DFT results

Task: estimate the rev-vdW-DF2 result for the surface reaction HCOOH(ad) → CHOH(ad) + O(ad) on ethylbenzene-modified Ru(10$\bar{1}$5) (1.8 molecules nm⁻²) (1.69 nm² cell, PhEt: ethylbenzene) (remark: this method missed its lab check on clean surfaces' barriers; an adsorbed state may be short-lived).
Answer: E$_{TS}$ − E$_{IS}$, with the adsorbed reactant as initial state 0.75 eV